amorphous In-Ga-Zn oxide (In:Ga:Zn = 1:3:6), H atom (neighbours Ga at 1.60 Å (which has 4 O), Zn at 1.84 Å (4 O); nearest O at 2.32 and 2.49 Å) at an O vacancy with one H 3.7 Å away (charge -1; as H on metal; the missing O was bonded to 1 Ga and 3 Zn; the metals nearest to the vacant site are Ga at 1.3 Å, Ga at 1.7 Å, Zn at 2.3 Å, Zn at 3.3 Å and Zn at 3.4 Å)
functional: r²SCAN
remark: such values missed their lab check, which had only other elements; a learned potential made the glass; metals trap two of the electrons, and in HSE06 such forms are almost never as stable as charge +1
nuclear quadrupole coupling constant C_Q of ²H: 0.058 MHz
η (EFG): 0.56

In-Ga-O in the amorphous phase (In:Ga at. ratio 3:1), H atom (neighbours In at 1.73 Å (which has 4 O), In at 2.01 Å (5 O); nearest O at 2.28 and 2.46 Å) at interstitial H (charge -1; as H on metal; nearest metals In at 1.7 Å, In at 2.0 Å, In at 3.0 Å, In at 3.3 Å and In at 3.4 Å)
functional: r²SCAN
remark: such values missed their lab check, which had only other elements; a learned potential made the glass; usually not the lowest form at this charge
nuclear quadrupole coupling constant C_Q of ²H: 0.083 MHz
η (EFG): 0.04

amorphous InGaZnO_x (In/Ga/Zn molar ratio 1/1/2), H atom (neighbours Zn at 1.60 Å (which has 3 O), Zn at 1.75 Å (4 O); nearest O at 2.58 and 2.63 Å) at an O vacancy holding one H (charge -1; as H on metal; the missing O was bonded to 1 Ga and 2 Zn; nearest metals Zn at 1.6 Å, Ga at 1.7 Å, Zn at 2.1 Å, Zn at 3.2 Å and Ga at 3.3 Å)
functional: LAK on r2SCAN geometries
remark: such values missed their lab check, which had only other elements; a learned potential made the glass; it may ionize in a larger cell; metals trap two of the electrons, and in HSE06 such forms are almost never as stable as charge +1
nuclear quadrupole coupling constant C_Q of ²H: 0.079 MHz
η (EFG): 0.21

In-Zn-O in the amorphous phase (In:Zn at. ratio 1:5), H atom (of a hydroxyl; nearest O at 1.025 and 1.49 Å; its O has Zn at 1.94 Å (which has 4 O), In at 2.02 Å (4 O)) at an O vacancy holding two H (charge +2; as one H on metal and a hydroxyl; the missing O was bonded to 2 In and 2 Zn; nearest metals Zn at 1.9 Å, Zn at 1.9 Å, In at 2.6 Å, In at 2.9 Å and Zn at 3.3 Å)
functional: r²SCAN
remark: such values missed their lab check, which had only other elements; a learned potential made the glass
nuclear quadrupole coupling constant C_Q of ²H: 0.143 MHz
η (EFG): 0.20

amorphous In-Ga-Zn oxide (In:Ga:Zn = 1:4:1), H atom (of a hydroxyl; nearest O at 0.983 and 1.88 Å; its O has Ga at 1.91 Å (which has 4 O), Ga at 1.93 Å (5 O)) at interstitial H (charge +1; as a hydroxyl; nearest metals Ga at 2.4 Å, Ga at 2.4 Å, Ga at 2.8 Å, Zn at 2.9 Å and Ga at 3.0 Å)
functional: LAK on r2SCAN geometries
remark: such values missed their lab check, which had only other elements; a learned potential made the glass
nuclear quadrupole coupling constant C_Q of ²H: 0.238 MHz
η (EFG): 0.09

amorphous Ga-Zn oxide (Ga:Zn = 1:2), H atom (neighbours Ga at 1.52 Å (which has 3 O); nearest O at 2.26 and 2.76 Å) at interstitial H (charge -1; as H on metal; nearest metals Ga at 1.5 Å, Ga at 2.6 Å, Zn at 2.9 Å, Zn at 3.0 Å and Ga at 3.1 Å)
functional: r²SCAN
remark: such values missed their lab check, which had only other elements; a learned potential made the glass; usually not the lowest form at this charge; includes a lasting rearrangement of the glass
nuclear quadrupole coupling constant C_Q of ²H: 0.081 MHz
η (EFG): 0.09

Ga-Zn-O in the amorphous phase (Ga:Zn at. ratio 1:1), H atom (of a hydroxyl; nearest O at 0.984 and 1.81 Å; its O has Zn at 1.89 Å (which has 2 O), Zn at 1.97 Å (4 O)) at interstitial H (charge -1; as a hydroxyl; nearest metals Zn at 2.3 Å, Zn at 2.4 Å, Ga at 2.6 Å, Zn at 2.9 Å and Ga at 2.9 Å)
functional: LAK on r2SCAN geometries
remark: such values missed their lab check, which had only other elements; a learned potential made the glass; metals trap two of the electrons; includes a lasting rearrangement of the glass
nuclear quadrupole coupling constant C_Q of ²H: 0.237 MHz
η (EFG): 0.03

amorphous InGaZnO_x (In/Ga/Zn molar ratio 3/2/1), H atom (neighbours In at 1.80 Å (which has 5 O); nearest O at 2.49 and 2.54 Å) at interstitial H (charge -1; as H on metal; nearest metals In at 1.8 Å, Ga at 2.4 Å, Ga at 2.9 Å, In at 2.9 Å and Zn at 3.0 Å)
functional: r²SCAN
remark: such values missed their lab check, which had only other elements; a learned potential made the glass; usually not the lowest form at this charge
nuclear quadrupole coupling constant C_Q of ²H: 0.044 MHz
η (EFG): 0.27